First-principles data

DFT (r2SCAN) gives MoPaCsO6 [Imma] an average volume per atom of 17.7 Å³/atom.
r2SCAN shifted to the HSE06 gap predicts that Na2Si3O7 [C2/c] has a direct optical absorption onset E_onset at 1 μm⁻¹ of 7.35 eV, a calculated absorption threshold measured from the band-gap energy of 0.53 eV, a direct optical absorption onset E_onset at 10 μm⁻¹ of 8.44 eV, an absorption coefficient at 589 nm from direct transitions of 0.00 per μm and an ideal solar cell efficiency η (thickness L = 0.5 μm, direct absorption) of 0.0 %.
DFT (r2SCAN) predicts that Pd8ZnP2 [C2/m] has an Im ε_inter at ħω = 3 eV of 10 and an Im ε_inter at ħω = 5 eV of 6.2.
DFT (r2SCAN) gives TlAgB2F8 [R-3] a shortest B–F bond length of 1.40 angstrom, a shortest Ag–F bond length of 2.49 angstrom and a shortest Tl–F bond length of 2.99 angstrom.
DFT (r2SCAN) gives Y6CuAg5 [Immm] a ħω_p (intraband, unscreened) of 4.74 eV, a minimum unscreened plasma energy over polarizations of 4.68 eV, a ħω of the lowest plasmon of 11.51 eV, a quasi-static Q_LSPR (−ε_1/ε_2) at 633 nm of 0.58, a solar-weighted absorptance of an optically thick sample of 38 % and a daylight transmittance of a 10 nm film of 52 %.
DFT (r2SCAN) predicts that ordered Ba0.8Sr0.2SnO3 [R-3m] has a density-of-states mass of conduction electrons of 0.20 m_0, a conduction band effective density of states N_c at room temperature of 2.3e+18 per cm³, a CB1–CB2 separation of 2.20 eV, an effective mass of holes of 2.1 m_0, a density-of-states mass m_d* for holes of 5.3 m_0 and an effective density of states for holes at room temperature of 3.1e+20 per cm³.
DFT (r2SCAN) predicts that cobalt antimony sulfide (CoSbS) [P2_13] has a density-of-states mass of conduction electrons of 5.6 m_0, a conduction band effective density of states N_c at room temperature of 3.3e+20 per cm³, a CB1–CB2 separation of 0.00 eV, an effective mass of holes of 0.63 m_0, a density-of-states mass m_d* for holes of 3.1 m_0 and an effective density of states for holes at room temperature of 1.4e+20 per cm³.
hybrid DFT (HSE06) gives C13H9Cl2N5OS2 [P-1] a calculated E_g^dir of 3.87 eV and a calculated energy gap including spin-orbit interaction of 3.87 eV.
DFT (r2SCAN) gives In2CuSr8 [C2/m] a second-order elastic constant C11 of 26.9 GPa, a second-order elastic constant C12 of 12.8 GPa, a second-order elastic constant C13 of 11.8 GPa, a second-order elastic constant C22 of 38.2 GPa, a second-order elastic constant C23 of 13.8 GPa and a second-order elastic constant C33 of 30.0 GPa.
r2SCAN+rVV10 gives CuSBr [P-3m1] a maximum ρλ over the transport axes of 68.9 ×10⁻¹⁶ Ω m².
DFT (r2SCAN) gives Nb2CaSr3O9 [P2_1/c] an enthalpy of formation of -3.24 eV per atom.
DFT (r2SCAN) gives La2CuTiSe5 [Cmc21] a density-of-states mass of conduction electrons of 1.7 m_0, a conduction band effective density of states N_c at room temperature of 5.6e+19 per cm³, a ΔE to next CB (same spin) of 0.00 eV, an effective mass of holes of 3.8 m_0, a density-of-states mass m_d* for holes of 6.6 m_0 and an effective density of states for holes at room temperature of 4.3e+20 per cm³.
DFT (r2SCAN) gives TiWRh6 [P4/mmm] a DOS(E_F) of 0.47 per eV per atom.
DFT (r2SCAN) predicts that TiPtGa2 [Cmcm] has a number of electrons in occupied 3d states per Ti atom of 2.8, an occupied Ti 3d band center relative to the Fermi level of -1.77 eV, a number of electrons in occupied 5d states per Pt atom of 8.9, an occupied Pt 5d band center relative to the Fermi level of -4.32 eV, a number of electrons in occupied 4s states per Ga atom of 1.1 and an occupied Ga 4s band center relative to the Fermi level of -7.52 eV.
DFT (r2SCAN) predicts that Ti4ZnAlO2 [P-6m2] has a reflectivity (450 nm) of 50 %, a reflectivity (550 nm) of 54 %, a reflectivity (633 nm) of 57 % and a reflectivity (650 nm) of 58 %.
r2SCAN+rVV10 gives AgLa6N3 [P2_1/m] an enthalpy of formation of -0.93 eV per atom.